DFT results

| Formula | System | Theory | Remark | Mean In 3d core-level binding-energy shift over the 14 sites bonded to 5 O (relative to the In mean in the defect-free film) [eV] | Mean shift in Zn 2p core-electron binding energy (ΔCEBE) across 23 sites where the atom is zinc, measured from that element's average in the defect-free film [eV] | min. ΔBE(Zn 2p) (23 Zn sites, vs. mean Zn BE of the defect-free film) [eV] | Zn 2p core-level binding energy shift relative to the Zn average in the defect-free film (maximum over 23 sites where the atom is Zn) [eV] | Mean Zn 2p core-level binding-energy shift over the 19 sites bonded to 3 O (relative to the Zn mean in the defect-free film) [eV] | Mean Zn 2p core-level binding-energy shift over the 3 sites bonded to 4 O (relative to the Zn mean in the defect-free film) [eV] |
|---|---|---|---|---|---|---|---|---|---|
| amorphous InGaZnO4 | metal with a share of the trapped electrons at interstitial H (charge -1; with two electrons trapped on metals) | r2SCAN ΔSCF | not checked against measurements; a learned potential made the glass; without the cell's charged background, about 0.2 eV higher per unit of positive charge; some sites may ionize in a larger cell; some sites aren't minima in HSE06; most sites include a lasting rearrangement of the glass; most sites are probably less stable than at charge +1 | -0.46 | -0.12 | -0.87 | 0.27 | -0.16 | 0.03 |